First-principles data

rhombohedral CdSnGe2O6 [R3, No. 146] by r2SCAN+rVV10 => hole mass (harmonic mean over directions) 1.163 m_e
orthorhombic AgAuCuVTe4 [P222, No. 16] by OFR2 => hole mass (harmonic mean over directions) 0.408 m_e, energy of mixing from Ag2CuVTe4 and Au2CuVTe4 in the P-42m structure -0.155 meV/atom
trigonal LiIrS2 [P-3m1, No. 164] by PBEsol => hole mass (harmonic mean over directions) 0.743 m_e, shear modulus (Hill average) 45.23 GPa, Young's modulus (Hill average) 114.5 GPa, elastic constant C11 204.5 GPa, elastic constant C12 68.38 GPa
tetragonal Ga4BSb5 [I-4, No. 82] by AM05 => hole mass (harmonic mean over directions) 0.072 m_e
trigonal MgCd5S3Se3 [P3m1, No. 156] by MS2 => hole mass (harmonic mean over directions) 0.375 m_e
hexagonal lanthanum scandate (LaScO3) [P-6m2, No. 187] by WC => hole mass (harmonic mean over directions) 1.518 m_e
tetragonal InAl4P5 [I-4, No. 82] by LDA => hole mass (harmonic mean over directions) 0.316 m_e, shear modulus (Hill average) 45.94 GPa, Young's modulus (Hill average) 116.8 GPa, elastic constant C11 136.8 GPa, elastic constant C12 53.97 GPa
monoclinic Mg2Ge4S3Se3 [Cm, No. 8] by PBEsol => hole mass (harmonic mean over directions) 0.314 m_e
tetragonal CaCu2SiO4 [I-42m, No. 121] by HLE16 (remark: doubtful) => hole mass (harmonic mean over directions) 3.639 m_e
Mg4InGaNb2N8 [Pm] by PBEsol => hole mass (harmonic mean over directions) 1.791 m_e, shear modulus (Hill average) 56.30 GPa, Young's modulus (Hill average) 148.5 GPa, Poisson's ratio (Hill average) 0.319, longitudinal speed of sound in a polycrystal 6.789 km/s
Al7P4As3 [R3m] by r2SCAN => hole mass (harmonic mean over directions) 0.333 m_e
monoclinic SrMgO4 [C2, No. 5] by PBEsol+D3(BJ) => hole mass (harmonic mean over directions) 1.782 m_e
SrGa2Se4 [I422] by r2SCAN+D4 => hole mass (harmonic mean over directions) 0.708 m_e, highest zone-centre vibration of the computed cell 291.7 cm⁻¹
cubic CaTiIrIn [F-43m, No. 216] by N12 (remark: doubtful) => hole mass (harmonic mean over directions) 1.238 m_e
orthorhombic KScTi2O6 [Imm2, No. 44] by r2SCAN => hole mass (harmonic mean over directions) 1.028 m_e
orthorhombic Fr4Au4Se3S [Imm2, No. 44] by PBEsol => hole mass (harmonic mean over directions) 0.771 m_e, highest zone-centre vibration of the computed cell 326.8 cm⁻¹, energy of mixing from FrAuSe and FrAuS in the Cmcm structure 0.814 meV/atom
rhombohedral Y2Sc3In2N7 [R3m, No. 160] by r2SCAN => hole mass (harmonic mean over directions) 0.466 m_e
trigonal Pb6STe5 [P-3m1, No. 164] by LDA => hole mass (harmonic mean over directions) 0.078 m_e, shear modulus (Hill average) 31.53 GPa, Young's modulus (Hill average) 78.44 GPa, elastic constant C11 91.46 GPa, elastic constant C12 23.82 GPa
monoclinic Ga3In2P4Sb [Cm, No. 8] by optPBE-vdW (remark: doubtful: the gap is so narrow that the bands may be inverted) => hole mass (harmonic mean over directions) 0.069 m_e
tetragonal Cs2CaMgP2 [P-4m2, No. 115] by PBEsol => hole mass (harmonic mean over directions) 1.580 m_e, shear modulus (Hill average) 15.68 GPa, Young's modulus (Hill average) 38.84 GPa, elastic constant C11 54.78 GPa, elastic constant C12 14.15 GPa
Ba2CdF6 [Immm] by MS0 (remark: doubtful) => hole mass (harmonic mean over directions) 4.834 m_e
orthorhombic Ga2BP3 [Imm2, No. 44] by M11-L => hole mass (harmonic mean over directions) 0.266 m_e
tetragonal ZnAlBTe4 [I-4, No. 82] by r2SCAN (remark: doubtful) => hole mass (harmonic mean over directions) 0.539 m_e
monoclinic ScInN2 [C2/m, No. 12] by r2SCAN (remark: doubtful) => hole mass (harmonic mean over directions) 0.610 m_e